Computed values

PET-OMat-S (machine-learned potential) predicts that orthorhombic aluminum zinc nitride Al2ZnN (Cmcm) (remark: without LO-TO splitting) has a highest phonon wavenumber at q = 0 (without LO–TO splitting) of 503 cm-1.

DFT-PBEsol gives TiAuAg (I4mm) (remark: without LO-TO splitting) a highest phonon wavenumber at q = 0 (without LO–TO splitting) of 231 cm-1.

PET-OMat-S (machine-learned potential) predicts that SrCd2Sn2 (P21/m) (remark: without LO-TO splitting) has a highest phonon wavenumber at q = 0 (without LO–TO splitting) of 165 cm-1.

PET-OMat-S (machine-learned potential) predicts that monoclinic Y2TiMoCSi2 (Cm) (remark: without LO-TO splitting) has a highest phonon wavenumber at q = 0 (without LO–TO splitting) of 668 cm-1.

DFT-PBEsol predicts that Fe2Ni9Sn (P4/mmm) (remark: without LO-TO splitting) has a highest phonon wavenumber at q = 0 (without LO–TO splitting) of 287 cm-1.

SevenNet-l3i5 (machine-learned potential) gives rhombohedral intermetallic Mg4Au3Al (R-3m) (remark: without LO-TO splitting) a highest phonon wavenumber at q = 0 (without LO–TO splitting) of 250 cm-1.

MACE-MPA-0 (machine-learned potential) gives TiFe3PtNi (Amm2) (remark: without LO-TO splitting) a highest phonon wavenumber at q = 0 (without LO–TO splitting) of 272 cm-1.

DFT (r2SCAN) gives Co2NiIrAl4 (Pmm2) (remark: doubtful; without LO-TO splitting) a highest phonon wavenumber at q = 0 (without LO–TO splitting) of 400 cm-1.

Stillinger-Weber (force field) predicts that trigonal HgCdSSe (P3m1) (remark: without LO-TO splitting) has a highest phonon wavenumber at q = 0 (without LO–TO splitting) of 345 cm-1.

PET-OMat-S (machine-learned potential) gives cubic intermetallic DyAuPd4 (F-43m) (remark: without LO-TO splitting) a highest phonon wavenumber at q = 0 (without LO–TO splitting) of 290 cm-1.

DFT-PBEsol gives tetragonal Pb4SnSTe4 (I4/mmm) (remark: without LO-TO splitting) a highest phonon wavenumber at q = 0 (without LO–TO splitting) of 200 cm-1.

SevenNet-0 (machine-learned potential) predicts that tetragonal cadmium indium aluminum selenide CdInAlSe4 (I-4) (remark: without LO-TO splitting) has a highest phonon wavenumber at q = 0 (without LO–TO splitting) of 332 cm-1.

MACE-MPA-0 (machine-learned potential) predicts that tetragonal lithium barium orthosilicate (Li2BaSiO4) (I-42m) (remark: without LO-TO splitting) has a highest phonon wavenumber at q = 0 (without LO–TO splitting) of 828 cm-1.

MACE-MPA-0 (machine-learned potential) gives monoclinic Ir4BSi (C2/m) (remark: without LO-TO splitting) a highest phonon wavenumber at q = 0 (without LO–TO splitting) of 524 cm-1.

SevenNet-0 (machine-learned potential) gives monoclinic Pd8Si2Bi (C2/m) (remark: doubtful: it relaxed to a cell whose proportions differ from the given one's by over 8%; without LO-TO splitting) a highest phonon wavenumber at q = 0 (without LO–TO splitting) of 307 cm-1.

PET-MAD-S 1.6 (machine-learned potential) gives trigonal intermetallic AuCuIn2Sn4 (P3m1) (remark: without LO-TO splitting) a highest phonon wavenumber at q = 0 (without LO–TO splitting) of 163 cm-1.